Relaxed structures from a DFT study of these cases:
- an O vacancy with added H near the interface of SiO2 on Si(001)
- an O vacancy near the interface of SiO2 on Si(001)

They can include metastable forms and reference structures, such as a clean host or a free molecule. Learned potentials proposed many of the starting structures, and made any amorphous part.

A periodic cell (H7O85Si166, charge +1), relaxed in r2SCAN:
258
Lattice="12.1738 0 0 0 12.1738 0 -0.3008 0.1299 29.8115" pbc="T T T"
O 5.982 6.077 0.089
Si 9.358 11.25 0.121
O 3.807 1.402 0.197
Si 2.466 8.959 0.412
Si 2.26 0.933 0.543
O 10.426 10.1 0.483
Si 4.494 5.567 0.642
Si 11.735 7.686 0.632
Si 7.114 10.571 0.636
Si 5.283 1.932 0.701
Si 11.912 3.916 0.734
Si 7.463 6.626 0.68
Si 9.566 3.295 0.899
O 9.875 0.328 0.988
Si 2.326 10.991 1.683
Si 3.525 7.35 1.828
Si 6.114 0.09 1.924
Si 7.208 8.596 1.939
Si 10.917 9.437 1.928
Si 1.12 2.442 1.952
Si 8.418 4.974 2.038
Si 12.107 5.877 1.981
Si 4.823 3.747 2.072
Si 9.666 1.399 2.215
Si 4.177 11.568 3.148
Si 5.331 8.016 3.247
Si 0.521 10.423 3.168
Si 2.922 3.149 3.319
Si 1.77 6.647 3.261
Si 9.049 9.097 3.334
Si 7.81 0.694 3.432
Si 11.585 1.785 3.448
Si 6.647 4.291 3.412
Si 10.255 5.562 3.389
Si 1.132 8.555 4.546
Si 3.551 1.228 4.564
Si 5.998 6.185 4.646
Si 4.757 9.812 4.632
Si 10.882 3.683 4.693
Si 2.369 4.925 4.726
Si 8.448 10.967 4.67
Si -0.042 12.116 4.725
Si 7.212 2.487 4.788
Si 9.659 7.348 4.764
Si 1.786 0.616 6.02
Si 5.339 1.84 6.022
Si 0.525 4.311 6.049
Si 4.207 5.535 6.042
Si 11.529 7.977 6.023
Si 2.936 9.162 5.975
Si 6.602 10.374 6.013
Si 10.267 11.562 6.048
Si 9.071 3.078 6.08
Si 7.807 6.741 6.063
Si 9.676 1.234 7.4
Si 1.15 2.461 7.371
Si 4.783 3.682 7.383
Si 8.435 4.908 7.416
Si -0.067 6.141 7.395
Si 3.573 7.361 7.381
Si 7.21 8.565 7.412
Si 10.885 9.761 7.421
Si 2.364 10.972 7.383
Si 5.993 12.2 7.38
Si 7.83 0.642 8.736
Si 11.502 1.861 8.745
Si 2.964 3.083 8.742
Si 4.18 11.577 8.748
Si 6.606 4.276 8.761
Si 10.276 5.527 8.752
Si 1.76 6.731 8.751
Si 5.395 7.944 8.771
Si 9.048 9.15 8.774
Si 0.538 10.399 8.759
Si -0.068 0.057 10.12
Si 3.571 1.249 10.092
Si 7.239 2.462 10.116
Si 10.905 3.697 10.107
Si 2.382 4.904 10.114
Si 5.993 6.098 10.134
Si 9.643 7.311 10.137
Si 1.133 8.555 10.096
Si 4.792 9.771 10.121
Si 8.44 11.002 10.105
Si 5.399 1.846 11.449
Si 2.958 9.141 11.45
Si 1.757 0.661 11.481
Si 9.07 3.105 11.467
Si 0.576 4.281 11.472
Si 4.179 5.498 11.526
Si 7.82 6.684 11.51
Si 11.486 7.935 11.458
Si 6.616 10.401 11.469
Si 10.264 11.629 11.46
Si 9.685 1.3 12.826
Si -0.021 6.111 12.805
Si 7.195 8.553 12.795
Si 10.838 9.771 12.775
Si 2.341 10.964 12.776
Si 6.001 12.228 12.837
Si 1.199 2.485 12.887
Si 4.818 3.638 12.854
Si 8.455 4.868 12.915
Si 3.546 7.351 12.863
Si 8.995 9.201 14.128
Si 0.507 10.329 14.097
Si 4.147 11.553 14.145
Si 7.836 0.749 14.171
Si 11.511 1.902 14.205
Si 10.366 5.524 14.175
Si 5.388 7.978 14.182
Si 3.058 3.01 14.288
Si 6.595 4.222 14.281
Si 1.744 6.704 14.253
Si 9.73 7.403 15.441
Si 8.372 11.067 15.45
Si -0.094 12.158 15.427
Si 5.998 6.154 15.498
Si 3.591 1.104 15.641
Si 10.947 3.724 15.611
Si 2.517 4.894 15.596
Si 1.061 8.551 15.568
Si 4.782 9.783 15.569
Si 7.168 2.397 15.762
Si 7.966 6.574 16.662
Si 10.285 11.443 16.73
Si 1.774 0.105 16.824
Si 2.836 9.36 16.836
Si 6.449 10.924 16.801
Si 8.937 3.551 16.872
Si 0.693 4.335 16.917
Si 11.258 8.47 16.891
Si 5.544 1.053 17.008
Si 4.315 5.573 17.011
O 8.353 5.061 17.179
O 10.74 9.964 17.272
O 2.325 10.827 17.352
O 0.422 5.789 17.61
H 4.792 4.355 17.736
H 10.042 0.154 17.902
O 7.856 7.609 17.923
O 1.252 0.763 18.23
O 1.027 3.362 18.195
O 3.073 8.434 18.187
O 6.899 10.152 18.201
O 9.356 3.091 18.405
O 11.358 7.856 18.41
Si 4.144 7.293 18.649
Si 7.032 8.658 18.819
Si 11.765 6.373 18.856
Si 1.565 2.107 19.047
O 5.541 8.062 18.984
O 10.451 5.475 19.091
Si 4.594 1.359 19.198
O 3.173 2.19 19.278
Si 9.676 4.156 19.58
O 4.334 12.03 19.816
O 3.725 6.666 20.105
O 5.604 2.151 20.204
O 0.519 6.412 20.172
O 7.839 8.77 20.22
O 8.329 4.631 20.316
O 0.728 2.031 20.448
H 2.12 11.015 20.557
O 10.625 3.434 20.658
O 6.05 5.705 20.9
Si 3.449 11.399 21.036
O 7.963 1.356 21.052
O 10.584 0.869 21.22
Si 11.498 2.209 21.205
O 8.804 11.055 21.182
Si 4.648 6.357 21.401
H 2.221 8.471 21.357
Si 6.541 1.978 21.503
Si 7.272 4.862 21.483
Si 8.107 9.64 21.548
Si 9.096 0.382 21.667
Si 0.576 6.965 21.676
O 4.149 10.08 21.674
O 11.372 7.777 21.956
O 1.874 7.859 22.01
O 6.806 3.456 22.126
O 3.309 0.344 22.201
O 5.044 7.697 22.207
O 3.913 5.249 22.321
O 6.688 9.836 22.285
O 5.827 1.06 22.639
O 9.105 8.898 22.581
Si 5.205 9.26 22.576
O 11.793 2.7 22.749
O 0.604 5.686 22.677
O 7.968 5.71 22.707
Si 4.298 1.133 23.202
O 3.855 2.683 23.154
Si 10.44 8.245 23.174
O 8.959 0.496 23.283
H 10.018 4.542 23.309
Si 3.802 4.228 23.566
Si 11.041 3.448 23.933
Si 8.99 5.663 23.916
O 9.959 6.912 24.03
Si 1.024 5.346 24.193
O 11.28 9.17 24.199
O 4.967 9.446 24.176
O 2.358 4.47 24.261
O 11.268 0.34 24.46
Si 9.774 0.926 24.592
O 4.976 4.521 24.648
O 4.21 0.46 24.677
O 9.952 2.562 24.675
O -0.189 4.393 24.795
O 1.131 6.695 25.035
O 1.658 12.02 24.969
O 4.782 7.066 25.117
O 8.461 5.078 25.28
Si 5.412 8.522 25.436
O 7.043 8.486 25.581
Si 0.186 12.207 25.612
Si 3.057 0.122 25.763
Si 4.917 5.628 25.832
Si 11.153 9.4 25.816
O 9.039 0.478 25.921
O 9.555 9.404 26.038
O 11.86 10.797 26.271
Si 1.112 7.412 26.49
O 2.251 8.554 26.495
O 0.285 1.374 26.56
O 11.852 8.169 26.617
Si 8.049 9.263 26.602
O 2.883 1.424 26.718
O 6.291 5.73 26.667
O 3.287 11.028 26.729
Si 7.748 5.059 26.765
O 3.658 5.271 26.754
O 7.439 10.754 26.784
O 4.809 8.999 26.862
O 7.458 3.537 27.175
Si 8.249 12.089 27.203
Si 3.317 9.503 27.261
Si 1.543 1.958 27.467
O 1.733 3.58 27.606
O 1.373 6.234 27.587
O 8.721 5.887 27.749
O 7.247 1.03 27.776
Si 2.468 5.032 27.818
O 8.164 8.472 28.001
Si 7.275 2.514 28.42
O 9.308 11.702 28.353
Si 8.736 7.166 28.799
O 3.021 9.392 28.843
O 1.26 1.223 28.879
H -0.168 4.283 29.133
O 5.879 2.631 29.239
H 6.041 10.483 29.194
O 8.559 2.811 29.342
O 3.162 5.177 29.268
O 10.271 7.437 29.307
O 0.673 8.464 29.802

A periodic cell (H7O85Si166, net moment 1 μB), relaxed in r2SCAN:
258
Lattice="12.1738 0 0 0 12.1738 0 -0.3008 0.1299 29.8115" pbc="T T T"
O 5.984 6.073 0.079
Si 9.359 11.247 0.124
O 3.805 1.401 0.186
Si 2.463 8.956 0.416
Si 2.26 0.93 0.547
O 10.424 10.093 0.479
Si 4.497 5.566 0.645
Si 11.738 7.683 0.63
Si 7.114 10.572 0.637
Si 5.278 1.928 0.701
Si 11.911 3.91 0.734
Si 7.463 6.621 0.683
Si 9.564 3.291 0.896
O 9.883 0.327 0.982
Si 2.324 10.989 1.684
Si 3.526 7.348 1.828
Si 6.112 0.089 1.925
Si 7.207 8.594 1.936
Si 10.918 9.432 1.928
Si 1.122 2.44 1.954
Si 8.42 4.97 2.04
Si 12.11 5.872 1.977
Si 4.824 3.745 2.071
Si 9.667 1.399 2.212
Si 4.175 11.565 3.149
Si 5.332 8.012 3.246
Si 0.52 10.42 3.167
Si 2.925 3.144 3.318
Si 1.769 6.645 3.257
Si 9.048 9.094 3.331
Si 7.813 0.691 3.429
Si 11.585 1.785 3.448
Si 6.647 4.289 3.413
Si 10.258 5.558 3.387
Si 1.132 8.552 4.545
Si 3.553 1.225 4.566
Si 6 6.183 4.648
Si 4.759 9.809 4.634
Si 10.886 3.68 4.694
Si 2.371 4.922 4.725
Si 8.448 10.964 4.669
Si -0.041 12.114 4.725
Si 7.214 2.484 4.789
Si 9.659 7.345 4.762
Si 1.788 0.613 6.021
Si 5.343 1.835 6.024
Si 4.208 5.532 6.043
Si 11.531 7.973 6.022
Si 2.938 9.157 5.977
Si 6.603 10.369 6.015
Si 10.268 11.558 6.049
Si 9.074 3.075 6.081
Si 0.53 4.307 6.053
Si 7.809 6.735 6.065
Si 9.678 1.23 7.4
Si 1.154 2.457 7.373
Si 4.787 3.679 7.38
Si 8.439 4.904 7.417
Si -0.064 6.139 7.394
Si 3.577 7.357 7.379
Si 7.213 8.561 7.41
Si 10.888 9.757 7.422
Si 2.368 10.968 7.379
Si 5.999 12.196 7.38
Si 7.834 0.637 8.739
Si 11.504 1.857 8.748
Si 2.969 3.078 8.742
Si 1.763 6.728 8.75
Si 4.183 11.573 8.746
Si 6.609 4.272 8.759
Si 10.281 5.521 8.752
Si 5.398 7.938 8.769
Si 9.05 9.144 8.775
Si 0.542 10.395 8.759
Si -0.063 0.052 10.122
Si 3.576 1.245 10.095
Si 7.244 2.458 10.118
Si 10.909 3.693 10.11
Si 2.385 4.901 10.115
Si 5.997 6.093 10.137
Si 9.648 7.305 10.139
Si 1.136 8.551 10.098
Si 4.796 9.766 10.121
Si 8.446 10.995 10.107
Si 1.763 0.656 11.483
Si 5.405 1.842 11.451
Si 9.074 3.1 11.467
Si 0.581 4.275 11.473
Si 4.183 5.493 11.526
Si 7.824 6.677 11.511
Si 11.491 7.927 11.458
Si 2.964 9.136 11.452
Si 6.62 10.393 11.469
Si 10.271 11.62 11.46
Si 9.692 1.293 12.823
Si -0.015 6.105 12.807
Si 7.199 8.545 12.795
Si 10.844 9.763 12.778
Si 2.347 10.959 12.777
Si 6.008 12.221 12.835
Si 1.204 2.48 12.889
Si 4.822 3.634 12.851
Si 8.46 4.864 12.918
Si 3.552 7.345 12.864
Si 9 9.192 14.133
Si 0.513 10.322 14.101
Si 4.155 11.547 14.145
Si 7.843 0.738 14.171
Si 11.517 1.89 14.207
Si 10.372 5.517 14.18
Si 5.393 7.971 14.186
Si 3.067 3.002 14.29
Si 6.596 4.217 14.283
Si 1.751 6.697 14.258
Si 9.738 7.396 15.449
Si -0.089 12.15 15.432
Si 6.005 6.149 15.506
Si 8.381 11.059 15.452
Si 3.598 1.098 15.643
Si 10.949 3.711 15.607
Si 2.524 4.886 15.599
Si 1.068 8.545 15.572
Si 4.789 9.779 15.571
Si 7.172 2.385 15.756
Si 7.975 6.561 16.669
Si 10.291 11.434 16.733
Si 1.781 0.098 16.823
Si 2.843 9.361 16.836
Si 6.458 10.917 16.8
Si 8.936 3.536 16.863
Si 0.695 4.321 16.905
Si 11.266 8.469 16.894
Si 5.553 1.042 17.006
Si 4.322 5.563 17.02
O 8.351 5.045 17.189
O 10.747 9.959 17.291
O 2.331 10.822 17.366
O 0.416 5.777 17.595
H 4.805 4.357 17.763
H 10.045 0.145 17.906
O 7.869 7.589 17.942
O 1.259 0.761 18.231
O 1.027 3.363 18.202
O 3.086 8.434 18.192
O 6.912 10.14 18.202
O 9.35 3.068 18.401
O 11.366 7.847 18.414
Si 4.157 7.295 18.647
Si 11.752 6.353 18.836
Si 7.046 8.651 18.821
Si 1.571 2.105 19.043
O 5.556 8.051 18.997
O 10.428 5.466 19.059
Si 4.597 1.357 19.189
O 3.178 2.194 19.279
Si 9.674 4.143 19.562
O 4.336 12.034 19.818
O 3.725 6.711 20.135
O 5.605 2.153 20.201
O 0.486 6.348 20.167
O 7.845 8.771 20.23
O 8.334 4.613 20.316
O 0.737 2.028 20.449
O 10.636 3.438 20.643
H 2.125 11.003 20.558
O 6.064 5.709 20.892
Si 3.449 11.394 21.034
O 7.964 1.359 21.055
H 2.434 7.996 21.116
O 10.586 0.876 21.219
Si 11.505 2.214 21.196
O 8.812 11.058 21.189
Si 4.676 6.365 21.409
Si 6.538 1.977 21.499
Si 7.28 4.855 21.48
Si 0.562 6.962 21.645
Si 8.117 9.642 21.554
Si 9.1 0.388 21.667
O 4.186 10.1 21.676
O 1.813 7.954 21.851
O 11.362 7.757 21.967
O 6.8 3.456 22.127
O 3.304 0.345 22.2
O 5.06 7.704 22.221
O 3.93 5.258 22.322
O 6.708 9.837 22.308
O 5.826 1.058 22.635
O 9.115 8.902 22.589
Si 5.219 9.273 22.585
O 11.795 2.708 22.742
O 0.625 5.697 22.67
O 7.974 5.705 22.704
O 3.861 2.686 23.149
Si 4.296 1.132 23.196
Si 10.442 8.24 23.183
O 8.966 0.508 23.284
H 10.022 4.545 23.312
Si 3.812 4.23 23.564
Si 11.051 3.453 23.931
Si 8.988 5.66 23.919
O 9.95 6.913 24.045
Si 1.035 5.356 24.185
O 11.29 9.163 24.204
O 4.971 9.451 24.185
O 2.368 4.476 24.254
O 11.275 0.338 24.458
Si 9.783 0.929 24.594
O 4.985 4.523 24.646
O 4.211 0.464 24.673
O 9.969 2.564 24.68
O -0.178 4.403 24.787
O 1.142 6.704 25.029
O 1.663 12.015 24.97
O 4.783 7.067 25.117
O 8.454 5.069 25.278
Si 5.416 8.521 25.441
O 7.047 8.483 25.58
Si 0.191 12.205 25.612
Si 3.062 0.12 25.763
Si 4.919 5.629 25.832
Si 11.158 9.398 25.82
O 9.048 0.478 25.921
O 9.561 9.399 26.037
O 11.863 10.796 26.271
Si 1.121 7.412 26.491
O 2.26 8.554 26.495
O 0.291 1.373 26.556
O 11.86 8.168 26.619
Si 8.054 9.259 26.604
O 2.887 1.42 26.718
O 3.658 5.266 26.747
O 6.293 5.735 26.667
O 3.299 11.025 26.725
Si 7.746 5.056 26.768
O 7.446 10.752 26.774
O 4.815 8.994 26.868
O 7.449 3.535 27.172
Si 8.254 12.088 27.203
Si 3.324 9.502 27.267
Si 1.547 1.954 27.471
O 1.738 3.576 27.601
O 1.377 6.229 27.579
O 8.723 5.886 27.744
O 7.247 1.029 27.763
Si 2.472 5.028 27.819
O 8.166 8.468 27.999
Si 7.27 2.51 28.418
O 9.309 11.699 28.352
Si 8.738 7.162 28.804
O 3.023 9.393 28.845
O 1.26 1.217 28.877
H -0.168 4.273 29.132
O 5.872 2.622 29.23
H 6.048 10.49 29.189
O 8.555 2.808 29.334
O 3.168 5.178 29.263
O 10.275 7.436 29.297
O 0.674 8.46 29.789

A periodic cell (H7O85Si166, charge -1), relaxed in r2SCAN:
258
Lattice="12.1738 0 0 0 12.1738 0 -0.3008 0.1299 29.8115" pbc="T T T"
O 0.962 8.37 0.022
O 5.961 6.128 0.148
Si 9.371 11.309 0.069
O 3.811 1.41 0.241
Si 2.462 8.982 0.413
O 10.421 10.151 0.477
Si 2.258 0.953 0.559
Si 4.469 5.595 0.649
Si 11.72 7.723 0.641
Si 7.125 10.611 0.608
Si 5.29 1.951 0.713
Si 11.902 3.943 0.747
Si 7.447 6.691 0.702
Si 9.552 3.331 0.904
O 9.865 0.362 0.991
Si 2.324 11.009 1.695
Si 3.508 7.374 1.843
Si 6.117 0.104 1.927
Si 10.898 9.482 1.919
Si 1.11 2.464 1.963
Si 8.408 5.016 2.04
Si 12.095 5.907 1.989
Si 7.188 8.652 1.953
Si 4.814 3.77 2.075
Si 9.655 1.428 2.216
Si 0.512 10.441 3.172
Si 4.178 11.58 3.155
Si 2.918 3.163 3.325
Si 1.758 6.664 3.272
Si 5.317 8.043 3.257
Si 9.038 9.128 3.337
Si 7.806 0.708 3.438
Si 6.641 4.313 3.412
Si 10.245 5.58 3.396
Si 11.575 1.801 3.454
Si 3.545 1.238 4.569
Si 5.988 6.202 4.649
Si 1.116 8.569 4.553
Si 4.743 9.827 4.648
Si 10.871 3.697 4.699
Si 2.359 4.936 4.732
Si 8.439 10.985 4.683
Si 12.121 12.129 4.731
Si 7.202 2.503 4.788
Si 9.646 7.369 4.764
Si 1.779 0.62 6.024
Si 5.333 1.845 6.026
Si 4.199 5.54 6.046
Si 11.516 7.983 6.029
Si 2.922 9.168 5.985
Si 6.593 10.38 6.023
Si 9.061 3.083 6.085
Si 0.517 4.315 6.054
Si 7.798 6.749 6.066
Si 10.26 11.569 6.059
Si 9.666 1.238 7.407
Si 1.14 2.461 7.376
Si 4.773 3.683 7.389
Si 8.425 4.911 7.421
Si 12.093 6.142 7.398
Si 3.56 7.36 7.387
Si 7.2 8.566 7.42
Si 10.874 9.764 7.429
Si 2.349 10.974 7.39
Si 5.983 12.203 7.388
Si 7.822 0.636 8.743
Si 2.955 3.074 8.748
Si 11.494 1.856 8.753
Si 6.598 4.269 8.767
Si 10.268 5.519 8.759
Si 1.747 6.724 8.755
Si 5.384 7.935 8.776
Si 9.04 9.142 8.782
Si 0.527 10.392 8.768
Si 4.168 11.57 8.754
Si -0.077 0.049 10.127
Si 3.557 1.236 10.101
Si 7.229 2.451 10.124
Si 10.895 3.686 10.117
Si 2.365 4.892 10.117
Si 5.982 6.087 10.143
Si 9.634 7.299 10.146
Si 1.118 8.543 10.102
Si 4.776 9.758 10.124
Si 8.433 10.991 10.11
Si 1.746 0.641 11.497
Si 5.388 1.827 11.455
Si 9.062 3.085 11.476
Si 0.569 4.258 11.484
Si 4.161 5.482 11.526
Si 7.814 6.663 11.518
Si 11.479 7.911 11.47
Si 2.942 9.123 11.457
Si 6.605 10.378 11.464
Si 10.261 11.611 11.465
Si 9.68 1.276 12.833
Si -0.032 6.081 12.82
Si 7.181 8.533 12.794
Si 10.837 9.751 12.78
Si 2.329 10.939 12.792
Si 5.991 12.196 12.835
Si 1.185 2.459 12.907
Si 4.793 3.619 12.851
Si 8.443 4.842 12.927
Si 3.523 7.328 12.868
Si 8.988 9.181 14.119
Si 0.502 10.288 14.12
Si 7.826 0.713 14.162
Si 11.499 1.866 14.228
Si 10.363 5.473 14.193
Si 5.368 7.956 14.175
Si 4.146 11.518 14.153
Si 3.053 2.975 14.303
Si 6.564 4.202 14.274
Si 1.735 6.661 14.273
Si 9.716 7.374 15.413
Si -0.091 12.119 15.448
Si 5.964 6.136 15.492
Si 8.375 11.04 15.453
Si 2.501 4.847 15.623
Si 1.049 8.5 15.595
Si 4.777 9.747 15.578
Si 3.606 1.064 15.651
Si 7.129 2.359 15.727
Si 10.93 3.672 15.652
Si 7.942 6.565 16.631
Si 10.287 11.398 16.75
Si 8.864 3.516 16.848
Si 6.452 10.892 16.804
Si 1.797 12.232 16.831
Si 11.227 8.404 16.9
Si 2.839 9.292 16.861
Si 5.552 1.017 17.031
Si 0.693 4.262 16.968
Si 4.309 5.521 17.03
O 8.288 5.034 17.083
O 10.731 9.908 17.268
O 2.334 10.769 17.344
O 0.396 5.731 17.602
H 4.819 4.283 17.693
H 10.04 0.101 17.923
O 7.869 7.597 17.889
O 1.304 0.728 18.22
O 1.077 3.302 18.229
O 3.082 8.351 18.196
O 6.906 10.117 18.191
O 9.141 3.014 18.365
O 11.263 7.748 18.39
Si 4.166 7.228 18.691
Si 11.671 6.256 18.845
Si 7.049 8.625 18.822
O 5.557 8.021 18.939
O 10.365 5.328 18.954
Si 1.619 2.043 19.098
Si 4.644 1.315 19.253
O 3.238 2.163 19.256
Si 9.687 3.986 19.563
O 4.343 11.987 19.829
O 5.674 2.076 20.242
O 0.382 6.271 20.167
O 3.806 6.623 20.172
O 7.837 8.722 20.216
O 10.832 3.143 20.256
O 8.442 4.448 20.447
O 0.863 1.862 20.505
H 2.133 11.028 20.625
O 6.196 5.689 20.903
H 2.452 8.059 21.026
O 8.05 1.38 21.118
O 8.751 11.042 21.057
Si 3.471 11.376 21.087
O 10.645 0.735 21.185
Si 11.58 2.09 21.22
Si 4.799 6.295 21.448
O 1.623 8.246 21.475
Si 8.14 9.624 21.532
Si 6.614 1.964 21.566
Si 7.397 4.839 21.604
Si 0.578 7.017 21.591
Si 9.154 0.312 21.658
O 4.202 10.059 21.683
O 11.345 7.644 22.047
O 3.394 0.331 22.246
O 6.784 3.446 22.181
H 10.692 4.626 22.193
O 5.087 7.678 22.223
O 6.729 9.808 22.292
O 4.093 5.201 22.393
O 9.176 8.941 22.536
O 1.082 5.871 22.595
Si 5.252 9.242 22.591
O 5.901 1.018 22.686
O 11.726 2.661 22.689
O 8.046 5.694 22.784
O 3.963 2.664 23.238
Si 10.405 8.175 23.239
O 9.017 0.28 23.272
Si 4.379 1.113 23.258
Si 10.739 3.862 23.517
Si 3.882 4.209 23.657
Si 1.082 5.334 24.111
Si 9.119 5.495 24.056
O 9.842 6.988 24.164
O 11.292 9.175 24.182
O 4.994 9.437 24.187
O 9.805 2.641 24.262
O 2.427 4.456 24.293
O 11.291 0.433 24.456
Si 9.799 1.055 24.463
O -0.199 4.455 24.481
O 4.257 0.441 24.738
O 5.002 4.508 24.802
O 1.677 12.095 24.963
O 1.17 6.64 25.07
O 4.843 7.071 25.163
O 8.11 5.399 25.351
Si 5.444 8.538 25.464
O 7.062 8.549 25.639
Si 0.186 12.266 25.583
Si 3.058 0.144 25.785
Si 11.188 9.432 25.781
O 9.095 0.661 25.877
Si 4.882 5.657 25.937
O 9.6 9.468 26.073
O 11.904 10.829 26.229
Si 1.092 7.387 26.485
O 2.265 8.51 26.533
O 0.292 1.377 26.607
O 11.869 8.205 26.614
Si 8.093 9.343 26.605
O 7.512 10.853 26.748
O 2.899 1.435 26.767
Si 7.619 5.175 26.835
O 3.533 5.367 26.756
O 3.233 11.033 26.752
O 4.808 9.039 26.876
O 6.108 5.753 26.98
Si 8.325 12.203 27.123
O 7.431 3.615 27.215
Si 3.303 9.503 27.259
Si 1.539 1.97 27.481
O 1.714 3.589 27.666
O 1.282 6.256 27.663
O 7.282 1.082 27.765
Si 2.396 5.069 27.842
O 8.637 5.933 27.86
O 8.183 8.582 28.039
O 9.349 11.798 28.324
Si 7.277 2.56 28.408
Si 8.707 7.25 28.818
O 1.262 1.243 28.911
O 3.023 9.406 28.861
H -0.175 4.303 29.149
H 6.017 10.508 29.193
O 5.887 2.634 29.262
O 3.136 5.21 29.289
O 10.25 7.478 29.341
O 8.55 2.837 29.365
